Calculated properties

Calculations on rhombohedral Ti<sub>2</sub>Zr<sub>2</sub>CaSr<sub>2</sub>BaO<sub>12</sub> in #160 with rigid-ion Morse (force field) (remark: doubtful: the cell and its end members may not have kept one structure) yield a mixing energy relative to BaSr<sub>3</sub>Zr<sub>2</sub>Ti<sub>2</sub>O<sub>12</sub> and BaCa<sub>3</sub>Zr<sub>2</sub>Ti<sub>2</sub>O<sub>12</sub> in the R3m structure of 4.791 meV/atom.